1. ErNiSn (101) surface (space group Pnma, orthorhombic), top layer Er, then ErNiSn: r2SCAN meta-GGA tensile surface stress averaged over directions 0.2 N/m
2. BaMn₂Ge₂ (101) surface (space group I4/mmm, tetragonal), top layer a half layer of Ba, then Mn: r2SCAN meta-GGA tensile surface stress averaged over directions 0.5 N/m
3. C6H4AgN5 (space group P-1), (021) surface, ending in H over AgCNH2: r2SCAN+rVV10 tensile surface stress averaged over directions 0.0 N/m
4. Sm₃Ir₂Si₂ (100) surface (space group Cmcm, orthorhombic), top layer Sm₃Ir₂Si₂, then Sm₃Ir₂Si₂: r2SCAN meta-GGA tensile surface stress averaged over directions 3.1 N/m
5. LiNb₁₀O₁₈ (010) surface (space group P2₁/c, monoclinic), top layer a half layer of O, then Nb, 2 Nb, 2 Nb, LiO₈, 2 Nb, 2 Nb, Nb, 10 O and Nb: r2SCAN meta-GGA tensile surface stress averaged over directions -0.4 N/m
6. Pt8In2As (space group P4/mmm), (001) surface, ending in half a plane of As over 2 Pt: r2SCAN meta-GGA tensile surface stress averaged over directions 1.5 N/m
7. Ba₂SrWO₆ (0001) surface (space group R3̄, rhombohedral), top layer a half layer of Sr, then Ba: r2SCAN meta-GGA tensile surface stress averaged over directions 1.5 N/m
8. Sr₃Al₂Bi₄ (110) surface (space group C2/c, monoclinic), top layer Bi, then Al: r2SCAN+rVV10 tensile surface stress averaged over directions 0.7 N/m
9. C15 LuRh2 (space group Fd-3m), (100) surface, ending in half a plane of Rh over Lu: r2SCAN meta-GGA tensile surface stress averaged over directions 2.0 N/m
10. YRh₃Si₂ (110) surface (space group Imma, orthorhombic), top layer a half layer of Rh, then Si: r2SCAN meta-GGA tensile surface stress averaged over directions 1.2 N/m
11. LaPd (110) surface (space group Cmcm, orthorhombic), top layer Pd, then La: r2SCAN meta-GGA tensile surface stress averaged over directions 0.5 N/m
12. MgZn2S3 (space group Cmc21), (100) surface, ending in ZnS over MgS: r2SCAN meta-GGA tensile surface stress averaged over directions -0.1 N/m
13. GdNi₄P₂ (211) surface (space group P4₂/mnm, tetragonal), top layer Ni, then NiP: r2SCAN meta-GGA tensile surface stress averaged over directions 1.5 N/m
14. Sr5Ge3 (space group I4/mcm), (101) surface, ending in half a plane of Sr over Sr and Ge: r2SCAN meta-GGA tensile surface stress averaged over directions 0.5 N/m
15. Ba₃Fe₂O₅Te (001) surface (space group P4/mmm, tetragonal), top layer a half layer of Te, then Ba: r2SCAN meta-GGA tensile surface stress averaged over directions 0.0 N/m
16. Ba₅P₅I₃ (201̄) surface (space group C2/m, monoclinic), top layer 2 I, then I: r2SCAN+rVV10 tensile surface stress averaged over directions 0.1 N/m
17. BaLa₂Ta₂N₆ (001) surface (space group I4/mmm, tetragonal), top layer a half layer of Ba, then 2 N: r2SCAN meta-GGA tensile surface stress averaged over directions 0.4 N/m
18. NiPdGe (100) surface (space group P4/nmm, tetragonal), top layer a half layer of NiPdGe, then NiPdGe: r2SCAN meta-GGA tensile surface stress averaged over directions 0.3 N/m
19. Pr₅GeSi₂ (110) surface (space group I4/mcm, tetragonal), top layer a half layer of Pr₂Ge₂, then 2 Pr: r2SCAN meta-GGA tensile surface stress averaged over directions 0.7 N/m
20. Sr4CaTe5 (space group I4/mmm), (110) surface, ending in Sr4CaTe5 over Sr4CaTe5: r2SCAN+rVV10 tensile surface stress averaged over directions 0.6 N/m
21. γ-Ti3O5 (space group C2/c), (132) surface, ending in Ti3O5 over Ti3O5: r2SCAN meta-GGA tensile surface stress averaged over directions -0.7 N/m
22. LaYb₃S₆ (100) surface (space group P2₁/m, monoclinic), top layer S, then YbS: r2SCAN+rVV10 tensile surface stress averaged over directions 0.3 N/m
23. U₂Co₂Al (100) surface (space group P4/mbm, tetragonal), top layer a half layer of Al, then Co: r2SCAN meta-GGA tensile surface stress averaged over directions 1.9 N/m
24. CaAg (110) surface (space group Cmcm, orthorhombic), top layer Ca, then Ag: r2SCAN meta-GGA tensile surface stress averaged over directions 0.6 N/m